Calculated properties

We ran r2SCAN+rVV10 on I6 Mg1 Rb2 Sr1 (R-3, rhombohedral) and found that its average QTAIM charge of Rb is 0.85 e, its average QTAIM charge of Sr is 1.54 e, its average QTAIM charge of Mg is 1.69 e and its average QTAIM charge of I is -0.82 e.
When Sr3LaZn4 (P4/mmm) is calculated with DFT-r2SCAN, the magnetic polarization J is 0.016 T and the spin polarization at EF is 4 %.